tetragonal NbRhAu in I4mm, (110) surface, 9.5 Å thin film by HISS => density of states within about 0.2 eV of the Fermi energy 0.358 states/eV per atom
monoclinic HfNb2Si2C5 in Cm, vanadium substitutional on Nb (site 1 of 2), 1-in-6 replacement by optB88-vdW => density of states within about 0.4 eV of the Fermi energy 0.372 states/eV per atom
tetragonal Mg4YPt2 in P4_2/mnm, (001) surface, 11.1 Å thin film by r²SCAN (remark: doubtful) => density of states within about 0.2 eV of the Fermi energy 0.499 states/eV per atom
Cd2OS in I-42d, (110) surface, 5.8 Å film by HSE06 => computed Eg 2.36 eV
monoclinic ordered InGa0.5Al0.5Se3 in C2/c, (110) surface, 8.7 Å thin film by HLE16 => ionization energy 7.13 eV
CsGeO6I in P312, neutral Li interstitial, 27-atom cell by PBEsol => computed maximum gap around the Fermi energy 1.918 eV, computed HOMO-LUMO energy gap ΔEHL 0.000 eV
HfZr2C3 in P-3m1 by r²SCAN => volume 12.9 Å^3/atom
hexagonal Ti6BP2 in P-62m, (10-10) surface, 22.6 Å thin film by PBEsol => vacuum work function 3.89 eV